Simulation summary

Within r²SCAN+rVV10, the AlN(0001) surface precovered with 3/4 ML NH2 and 1/4 ML NH3 atop Al, with 6.0 HCl per nm² then adsorbed (1.00 nm² cell) (remark: the polar slab has an unscreened field) is found to have a mean Bader charge of lifted surface N bonded to 1 H from the added atoms, before modification of -1.44 e and a ⟨q_Bader⟩ after modification, lifted surface N bonded to 1 added H of -1.14 e.
initially bare tetragonal SrTiO3(001), SrO-ended, after replacing 14.9 O per nm² by S (1.21 nm² cell) was studied in r²SCAN+rVV10 (remark: a rebuilt layer, which a real surface needn't reach; the slab may be too thin), where its q_Ti from Bader analysis before modification, averaged over surface Ti that will bond to 1 added S equals 2.32 e, its Q_Bader (mean, after modification) of surface Ti bonded to 1 added S equals 2.22 e, its mean Ti–O back-bond length before modification, for back bonds that stay intact, surface Ti bonded to 1 of the added S equals 1.948 angstrom and its mean bond distance from surface Ti carrying 1 added S to its back-bonded O neighbours, intact bonds, after modification equals 1.927 angstrom.
F-covered Pd(111) at a coverage of 3.8 F atoms/nm², starting from the clean surface (0.79 nm² cell) was studied in r²SCAN+rVV10 (remark: its electronic state is in doubt; r2SCAN+rVV10's magnetism here may be an artefact), where its q_Pd from Bader analysis before modification, averaged over surface Pd that will bond to 1 added F equals -0.04 e, its Q_Bader (mean, after modification) of surface Pd bonded to 1 added F equals 0.18 e, its pre-modification average Pd–Pd back-bond distance (bonds that remain unbroken) at surface Pd sites that bind 1 added F equals 2.754 angstrom and its mean interatomic distance along intact Pd–Pd back bonds in the modified surface, for surface Pd binding 1 added F equals 2.750 angstrom.
Within r²SCAN+rVV10, a rearranged m-ZrO2(001) slab with HF adsorbed on the bare surface at an areal density of 2.8 nm⁻² (1.07 nm² cell) (remark: a rebuilt layer, which a real surface needn't reach) is found to have a q_Zr from Bader analysis before modification, averaged over surface Zr that will bond to 1 added F of 2.62 e, a Q_Bader (mean, after modification) of surface Zr bonded to 1 added F of 2.69 e, a mean Zr–O back-bond length before modification, for back bonds that stay intact, surface Zr bonded to 1 of the added F of 2.116 angstrom and a mean bond distance from surface Zr carrying 1 added F to its back-bonded O neighbours, intact bonds, after modification of 2.165 angstrom.
initially bare NbN(100) after replacing 5.2 N per nm² with O (0.78 nm² cell) was studied in r²SCAN+rVV10 (remark: the slab may be too thin), where its q_Nb from Bader analysis before modification, averaged over surface Nb that will bond to 1 added O equals 1.68 e, its Q_Bader (mean, after modification) of surface Nb bonded to 1 added O equals 1.59 e, its mean Nb–N back-bond length before modification, for back bonds that stay intact, surface Nb bonded to 1 of the added O equals 2.235 angstrom and its mean bond distance from surface Nb carrying 1 added O to its back-bonded N neighbours, intact bonds, after modification equals 2.214 angstrom.
Within r²SCAN+rVV10, initially bare GaAs(110), after adsorbing 4.4 O per nm² (1.35 nm² cell) (remark: a rebuilt layer, which a real surface needn't reach) is found to have a q_Ga from Bader analysis before modification, averaged over surface Ga that will bond to 1 added O of 0.73 e, a Q_Bader (mean, after modification) of surface Ga bonded to 1 added O of 1.08 e, a mean Ga–As back-bond length before modification, for back bonds that stay intact, surface Ga bonded to 1 of the added O of 2.460 angstrom and a mean bond distance from surface Ga carrying 1 added O to its back-bonded As neighbours, intact bonds, after modification of 2.462 angstrom.
pristine rutile GeO2(110) after adsorption of 3.7 HBr/nm² (1.07 nm² cell) was studied in r²SCAN+rVV10 (remark: sensitive to the slab's thickness), where its q_O from Bader analysis before modification, averaged over surface O that will bond to 1 added H equals -1.23 e, its Q_Bader (mean, after modification) of surface O bonded to 1 added H equals -1.25 e, its mean O–Ge back-bond length before modification, for back bonds that stay intact, surface O bonded to 1 of the added H equals 1.787 angstrom and its mean bond distance from surface O carrying 1 added H to its back-bonded Ge neighbours, intact bonds, after modification equals 1.918 angstrom.
Within r²SCAN+rVV10, initially bare InP(110), after adsorbing 10.9 I per nm² (1.47 nm² cell) (remark: a rebuilt layer, which a real surface needn't reach) is found to have a q_In from Bader analysis before modification, averaged over surface In that will bond to 1 added I of 0.93 e, a Q_Bader (mean, after modification) of surface In bonded to 1 added I of 1.01 e, a mean In–P back-bond length before modification, for back bonds that stay intact, surface In bonded to 1 of the added I of 2.563 angstrom and a mean bond distance from surface In carrying 1 added I to its back-bonded P neighbours, intact bonds, after modification of 2.588 angstrom.